First-principles data

We ran RPBE on a Si dangling bond (backed by two Si and one Ge, a centre of the Pb family) near the interface of Si₀.₅Ge₀.₅(001)/SiO₂ interface with Si₀.₅Ge₀.₅ pseudomorphically strained to Si (0.9 Å into the Si0.5Ge0.5 from interface 1, total charge 0, reaction: Si• + HF → Si-F + H) (remark: one path at one site in one model; the released atom ends up bonded, not free; an end point may not be fully relaxed; not checked against measurements) and found that its energy of the reaction-path starting point relative to the neutral dangling bond and HF at infinite separation is 0.19 eV. When Ge dangling bond with two Ge and one O back bonds near the Ge(001)/HfO₂ interface (0.4 Å into the Ge from interface 2, the lower (001) face of Ge against HfO2, total charge 0, reaction: among the atoms of Ge• + HF, a step that breaks Ge-O, O-Hf, O-Hf, O-Hf, Hf-O, Hf-O, Hf-O, O-Hf, O-Hf, O-Hf, O-H and Hf-F and forms Ge-F and Ge-H) is calculated with RPBE (remark: one path at one site in one model; the start was held apart, and is no minimum; may include a change elsewhere in the stack; the path dips below its start; not checked against measurements), the energy of the reaction-path starting point relative to the neutral dangling bond and HF at infinite separation is -0.22 eV.